DFT results

At the HSE06-D3(BJ)//r²SCAN+rVV10 with a CCSD(T) cluster correction level, the etch step (*O)2SiF(OH) + HF(g) + NH3(g) → (*O)2SiF2 + H2O(g) + NH3(g) (HF replacing OH, with NH3 as the proton's relay) on α-quartz SiO2(0001) with 9.7 geminal silanols per nm² (1.44 nm² cell) (remark: not checked against measurements; a lower adsorbed state, with the proton already passed, may exist; a proton is already shared or passed in the adsorbed state) shows a co-adsorption energy of both molecules before reaction (negative if bound) of -1.01 eV.